Simulation summary

1. Zr2NbRh2 (space group Immm): optB88-vdW formation energy -0.50 eV per atom
2. Ca4Ir2Pt2AlGa (space group C2): PBEsol density 8.433 g/cm³, mean distance to the nearest neighbour 2.697 Å, lattice constant a 9.725 Å, lattice constant b 5.678 Å, lattice constant c 8.090 Å, β of the conventional cell 114.6 °
3. Sc6TiV3Ag2 (space group I4mm): r²SCAN (remark: not the ground state; doubtful) density of states within about 0.4 eV of the Fermi level 0.892 states/eV per atom, spin polarisation near the Fermi level -28.58 %, largest spin moment on one atom 2.827 μB
4. Y3Co2Sn3 (space group C2/m), -2.25% biaxial strain in the (001) plane: PBEsol volume 20.9 Å³ per atom
5. K4Cu2AsSb (space group Amm2), -2% uniaxial strain along [100]: LDA mean electron effective mass 0.24 electron masses
6. Sr4RhAg3 (space group R-3m), on the lattice of Ca4RhAg3: HSE06 calculated band gap 0.00 eV
7. ordered Ga0.4Sc0.6N (space group I4/mmm): HSE06 calculated smallest direct gap 1.525 eV
8. Hf2Ti2NbN5 (space group R-3m), +2.4% biaxial strain in the (0001) plane: HISS volume 10.7 Å³ per atom
9. WV4C5 (space group P3m1): PET-MAD-S 1.6 (machine-learned potential) formation energy -0.09 eV per atom
10. CoAu7 (space group I4/mmm): PBEsol+DMFT largest lasting moment of a d shell in the paramagnet 1.909 μB, largest instantaneous moment of a d shell 1.980 μB
11. Ag2B2S3Se (space group C2), C2 order with 54% unlike pairs: PET-OMat-S+D3(BJ) (machine-learned potential) (remark: doubtful: a label or description may not fit the structure that was computed) energy relative to the C2 order with 46% unlike pairs 0.077 meV/atom
12. NbFe2 (space group Fd-3m), on the lattice of LuFe2: WC density of states within about 0.2 eV of the Fermi level 1.455 states/eV per atom, spin polarisation near the Fermi level -13.63 %, largest spin moment on one atom 1.711 μB
13. ordered CdSe0.75Te0.25 (space group Cm), +2.4% biaxial strain in the (100) plane: r²SCAN calculated smallest direct gap 0.864 eV
14. CaMgCo4 (space group F-43m): PBEsol formation energy 0.08 eV per atom
15. CaIrO3-type magnesium metagermanate, -1% biaxial strain in the (100) plane: r²SCAN median energy of the optical transitions 11.84 eV, energy relative to the unstrained cell 3.117 meV/atom, mean in-plane stress, positive in tension -5.021 GPa
16. RbLiCuP (space group P21/m): HSE06 volume 24.3 Å³ per atom